Simulation summary

r2SCAN+SOC predicts that holes in Cs2KSmCl6 (Fm-3m) has a thermopower at 900 K for a doping level of 1e+18 cm⁻³ of 831 μV K⁻¹, a thermopower at 900 K for a doping level of 1e+19 cm⁻³ of 633 μV K⁻¹, a thermopower at 900 K for a doping level of 1e+20 cm⁻³ of 434 μV K⁻¹ and a thermopower at 900 K for a doping level of 1e+21 cm⁻³ of 236 μV K⁻¹.
r²SCAN gives schafarzikite-type ZnSb₂O₄ (at T = 300 K) a heat-carrier mean free path (median) of 7.9 nm, a median v_g of heat-carrying phonons of 1.9 km/s and a median lifetime of heat-carrying phonons of 5.0 ps.
r²SCAN predicts that SrMg2Ti2O7 (Imm2) (remark: has imaginary modes) has a high-frequency dielectric constant ε_∞ of 4.57, a real part of the refractive index of 2.14, an optical birefringence of 0.141, a sub-bandgap reflectance of 0.132, an optical polarizability of 17.3 Å³ per formula unit and a maximum polar-mode LO frequency ω_LO of 854 cm⁻¹.
r2SCAN+U gives monoclinic V(SeO₃)₂ (P2₁/c) (at T = 600 K) a heat-carrier mean free path (median) of 10 nm, a median v_g of heat-carrying phonons of 2.4 km/s and a median lifetime of heat-carrying phonons of 4.0 ps.
r²SCAN predicts that tetragonal HfGeO₄ (I4₁/amd) has an rms vibrational amplitude of hafnium along a single axis at T = 298 K of 0.053 Å, an rms vibrational amplitude of germanium along a single axis at T = 298 K of 0.055 Å and an rms vibrational amplitude of oxygen along a single axis at T = 298 K of 0.079 Å.
r2SCAN and HSE06 gives monoclinic RbGdW₂O₈ (C2/c) a frequency of the strongest IR mode of 758 cm⁻¹, an intensity of the strongest IR band of 2294 km/mol, a total infrared absorption intensity of 11471 km/mol and a maximum polar-mode LO frequency ω_LO of 943 cm⁻¹.
r²SCAN gives soluble anhydrite (CaSO₄) (P6₂22) a Ca c-axis RMS displacement at 298 K of 0.087 Å, an rms vibrational amplitude of calcium in a direction perpendicular to c at 298 K of 0.095 Å, a S c-axis RMS displacement at 298 K of 0.073 Å, an rms vibrational amplitude of sulfur in a direction perpendicular to c at 298 K of 0.094 Å, an O c-axis RMS displacement at 298 K of 0.102 Å and an rms vibrational amplitude of oxygen in a direction perpendicular to c at 298 K of 0.121 Å.
r²SCAN gives tetragonal Hf₂FePtSb₂ (I4̄2d) (at T = 300 K) a size of cubic forces relative to harmonic forces in per cent for classical thermal motion of 12, a four-phonon scattering as a percentage of all scattering of heat-carrying phonons of 3 and a 100 × κ_C/(κ_P + κ_C) of 2.